{"formula": "YSc2InN4", "sg": "I-4m2", "case": "substitutional Ca impurity at the Y site, 1 in 4", "xc": "GGA-PBEsol", "substitution energy E_sub [eV]": 2.57}
{"formula": "MgTiO3", "sg": "C2/m", "case": "substitutional P impurity at the O site (3-fold site), 1 in 18", "xc": "TPSS", "remark": "doubtful: it includes the strain energy of another functional's geometry", "substitution energy E_sub [eV]": 6.78}
{"formula": "CuIn2Al3O8", "sg": "P1", "case": "substitutional Sn impurity at the In site (site 2 of 2), 1 in 4", "xc": "GGA-PBE", "substitution energy E_sub [eV]": 1.10}
{"formula": "Pt2Pd2GeSi3", "sg": "Pm", "case": "substitutional Ga impurity at the Ge site, 1 in 4", "xc": "PET-OMat-S (machine-learned potential)", "substitution energy E_sub [eV]": -0.53}
{"formula": "HfTiSi4", "sg": "F222", "case": "substitutional W impurity at the Hf site, 1 in 6", "xc": "GGA-PBE", "substitution energy E_sub [eV]": 0.40}
{"formula": "TiSSe", "case": "substitutional Te impurity at the S site in a sheet, 1 in 12", "xc": "GGA-PBE", "remark": "doubtful: it includes the strain energy of another functional's geometry", "substitution energy E_sub [eV]": 1.16}
{"formula": "AlB2P3", "sg": "P3m1", "case": "Pb substituting for Al, 1 in 4", "xc": "PET-OMat-S (machine-learned potential)", "substitution energy E_sub [eV]": 3.02}
{"formula": "SnSi2Ge3", "sg": "P2", "case": "substitutional Bi impurity at the Si site (site 1 of 3), 1 in 8", "xc": "GGA-PBEsol", "remark": "doubtful", "substitution energy E_sub [eV]": 0.90}
{"formula": "GeTiO3", "case": "Bi substituting for Ge in a sheet, 1 in 6", "xc": "DFT-LDA", "remark": "doubtful: it includes the strain energy of another functional's geometry", "substitution energy E_sub [eV]": 1.77}
{"formula": "WS2", "case": "substitutional As impurity at the S site in a sheet, 1 in 24", "xc": "DFT-LDA", "remark": "doubtful: it includes the strain energy of another functional's geometry", "substitution energy E_sub [eV]": 2.60}
{"formula": "Ca3CdO4", "sg": "Cmmm", "case": "substitutional Cl impurity at the O site (next to 5 Ca and 1 Cd), 1 in 16", "xc": "GGA-PBE", "remark": "doubtful: it includes the strain energy of another functional's geometry", "substitution energy E_sub [eV]": 3.49}
{"formula": "Co3S4", "sg": "I41/amd", "case": "substitutional Zn impurity at the Co site (4-fold site), 1 in 12", "xc": "PET-OMat-S (machine-learned potential)", "substitution energy E_sub [eV]": -0.18}